Calculated properties

Q: What does transition-state theory on r²SCAN-D4//PBE0-D3(BJ) give for the gas-phase reaction PH2Ph → PH + C6H6 (remark: not checked against measurements; a structure keeps a stray imaginary mode; the products need a change of spin)?
A: The common logarithm of the unimolecular rate coefficient in the high-pressure limit (s⁻¹), 200 °C is -11.5, the common logarithm of the unimolecular rate coefficient in the high-pressure limit (s⁻¹), 300 °C is -7.2 and the common logarithm of the unimolecular rate coefficient in the high-pressure limit (s⁻¹), 400 °C is -4.1.

Task: estimate the HSE06-D3(BJ)//r²SCAN+rVV10 result for the reaction Al* + 3 F* + 3 Zn(C2H5)2(g) → Al(C2H5)3(g) + 3 ZnF(C2H5)(g) at the added Al atom (originally bonded to 5 F) on α-AlF3(01-12) with one added AlF3 unit (1.92 nm² cell) (remark: r2SCAN+rVV10 missed its lab check on which materials etch).
Answer: ΔE_overall per atom removed 5.41 eV

Task: estimate the RPBE on r²SCAN+rVV10 geometries result for one Ti atom on suspended single-layer 1H-WS₂ with two vertically aligned S vacancies, one per face (remark: not checked against measurements).
Answer: activation energy for penetration of the sheet from the site where it lands 4.64 eV

Task: estimate the HSE06 ΔSCF on r²SCAN+rVV10 geometries result for a surface O atom (bonded to 2 Ga, and to Si of the adsorbate; 0.4 Å below the adsorbate-free surface's top heavy atom) beside reacted SiMe3Cl (split into C3H9Si (on O) and Cl (on Zn)) on bare amorphous InGaZnO4 (coverage 0.86 per nm²) (remark: its lab check passed, but had no case like this; one small patch, and a learned potential made the glass; other products may be lower).
Answer: O 1s XPS peak position on a binding-energy scale zeroed at the adsorbate-free surface's vacuum level and calibrated with one measured line 538.05 eV and XPS chemical shift of O 1s from the substrate component 2.01 eV

Task: estimate the PBE0-D3(BJ)//ωB97X-D3(BJ) result for the vapor-phase conversion of MoO₂Br₂ and CO to MoOBr₂ and CO₂ via oxygen transfer (remark: the same calculation in ωB97M-V missed its lab check on activation energies).
Answer: transition-state enthalpy relative to the separated reactants at 298 K for the triplet pathway 223.6 kJ/mol

Q: What does r2SCAN give for Cu divacancy in Cu (space group Fm-3m) (remark: this method missed its lab check on diffusion in compounds, but not in pure metals)?
A: The activation barrier for hopping is 0.52 eV and the total diffusion activation energy (formation + migration) is 2.79 eV.

Q: What does r2SCAN give for the N_O–v_O pair in monoclinic ordered Hf₀.₅Zr₀.₅O₂ (space group Pc, no. 7) (ordered alloy, ground-state structure in each charge state) (remark: not checked against measurements)?
A: The trace of the relaxation volume tensor for q = -1, E_F at the VBM is 0.5 Å^3, the relaxation volume in charge state -1 with the Fermi level at the conduction band minimum is -1.6 Å^3, the strain derivative of the defect formation energy, dE_f/dε, for biaxial tension in the (001) plane, q = -1, E_F at the VBM is -31 meV/% and the slope of defect formation energy vs. tensile strain, uniaxial stress along [100], charge -1, Fermi level at the valence band edge is 22 meV/%.

Q: What does RPBE give for a single W adatom on Ru(0001) with Al in a quarter of its top layer (remark: not checked against measurements; the added element's arrangement is assumed)?
A: The surface migration energy by the hopping mechanism, easiest direction is 1.448 eV.

Q: What does RPBE at r²SCAN's lattice give for the B_Ga–Zn_Ga pair in wurtzite gallium(III) nitride (q = -1, point group C1)?
A: The d_min(B–N) at the defect is 1.600 Å.

Q: What does B2GP-PLYP-D3(BJ)//ωB97X-D3(BJ) give for the gas-phase dissociative electron attachment e⁻ + ZrO(OH)2 → ZrO(OH) + OH⁻ (remark: not checked against measurements)?
A: The thermodynamic threshold energy at 0 K is 3.48 eV.

Task: estimate the B2GP-PLYP-D3(BJ)//ωB97X-D3(BJ) result for the gas-phase dissociation Si(vinyl)F3 → SiF3 + C2H3 (remark: not checked against measurements).
Answer: 0 K bond dissociation energy 4.59 eV

Q: What does r2SCAN give for the Sb_Si–Cᵢ pair in diamond cubic elemental silicon (charge +1, Cs symmetry, atom: the defect's C, with 3 Si as neighbours)?
A: The on-site IFC along the stiffest principal axis (rest of the lattice fixed) is 35.4 eV/Å², the on-site IFC (intermediate axis, other atoms fixed) is 30.7 eV/Å² and the on-site IFC (softest axis, other atoms fixed) is 1.51 eV/Å².